DFT results

Cu$_2$Ag$_7$ [P-31m] by hybrid DFT (HSE06) -> cell volume per atom 17 Å³ per atom
Cs2In2As2O [C2/m] by DFT (LDA) -> cell volume per atom 28 Å³ per atom
La$_5$In$_3$ [I4/mcm] by DFT (PBEsol) -> cell volume per atom 31 Å³ per atom
Cs$_2$KLi$_3$Se$_3$O$_{12}$ [Imm2] by hybrid DFT (HSE06) -> cell volume per atom 19 Å³ per atom